Computed values

1. C11b WSi₂(110)/C11b WSi₂(110) interface containing 7.1 × 10¹⁴ C atoms/cm², lower layer first, close-packed rows parallel: r2SCAN meta-GGA (remark: an idealized interface; a lower structure may exist) mean Bader net charge q of the C atoms in the interfacial layer -1.13 e, min. C-Si interatomic distance, d_min 1.84 Å, min. C-W interatomic distance, d_min 2.29 Å
2. amorphous InGaZnO₄ generated with a cooling rate of 270 K/ps, In atom (bonded to 5 O; 3.62 Å from the defect) at an O vacancy (charge +2; the missing O was bonded to 1 In, 1 Ga and 1 Zn; nearest metals Ga at 1.7 Å, Zn at 2.4 Å, In at 2.9 Å, Zn at 3.1 Å and In at 3.6 Å): r2SCAN meta-GGA (remark: not checked against measurements; a learned potential made the glass; the structure isn't a minimum in HSE06; without the cell's charged background, about 0.2 eV higher per unit of positive charge; with the core hole its sign may differ) initial-state indium 1s core-electron binding energy minus its mean value in the film without defects 0.39 eV, defect-induced initial-state shift in the In 1s binding energy of the same atom -0.01 eV
3. polar orthorhombic (Pca21) HfO₂ with Al on 6.25% of the cation sites and compensating vacancies on 1.56% of the O sites, (111) film with εxx = εyy = 0% in the film plane, one quasirandom Hf₃₀Al₂O₆₃ supercell, monodomain, index 1 for the long axis, index 3 for the polarization direction relative to fluorite: r²SCAN+rVV10 clamped-ion contribution to the piezoelectric constant e33 0.55 C/m², piezoelectric tensor component e33, internal-displacement contribution -2.10 C/m², elastic stiffness coefficient C33, clamped-ion contribution 462 GPa
4. Cl on O's site in amorphous In-Ga-Zn oxide (In:Ga:Zn = 1:3:6), at an O site originally bonded to Zn at 1.93 Å, Zn at 1.98 Å, Zn at 2.00 Å, Zn at 2.11 Å, Fermi level at the conduction band minimum, against ½Cl2 and ½O2: r2SCAN meta-GGA (remark: a learned potential made the glass; not checked against measurements; one site in one model) E_f (q = +1) 0.90 eV
5. bare Ge(100), with buckled dimers (p(2×2)), C atom (in CH3AlCl; bonded to 3 H and Al) of reacted AlMe2Cl (split into CH3AlCl (on Ge) and CH3 (on Ge)), coverage 0.78 per nm²: r²SCAN+rVV10 (remark: other products may be lower) C–H bond length 1.09 Å, C–Al bond length 1.95 Å, z coordinate relative to the highest non-hydrogen atom of the slab without adsorbate 1.8 Å
6. isolated neutral Ca–Nb diatomic system, energetically most favorable electronic state identified: scalar-relativistic r²SCAN E(HOMO) at a distance of 0.6 Å -4.88 eV, E(HOMO) at a distance of 0.7 Å -4.48 eV, E(HOMO) at a distance of 0.8 Å -5.11 eV, E(HOMO) at a distance of 0.9 Å -4.42 eV, E(HOMO) at a distance of 1 Å -4.43 eV, E(HOMO) at a distance of 1.1 Å -4.39 eV
7. In-Ga-Zn oxide (amorphous, 2:2:1 metal atomic ratio), Zn atom (bonded to 4 O; 2.75 Å from the defect) at interstitial H (charge -1; as a hydroxyl; nearest metals Zn at 2.5 Å, In at 2.7 Å, Zn at 2.7 Å, In at 3.0 Å and Ga at 3.1 Å): r2SCAN meta-GGA (remark: such values missed their lab check; a learned potential made the glass; metals trap two of the electrons, and in HSE06 such forms are almost never as stable as charge +1) electric quadrupole interaction constant C_Q(⁶⁷Zn) 13.4 MHz, EFG asymmetry parameter η 0.62
8. W (space group No. 229), titanium replacing tungsten at the pure screw (1/2)⟨111⟩ dislocation, Burgers vector b = 1/2⟨111⟩, ξ = ⟨111⟩, linear defect density of 1 per 8.2 Å: DFT (PBEsol) Ti nearest-neighbour distance in bulk 2.73 Å, Löwdin charge of Ti in the bulk 0.30 e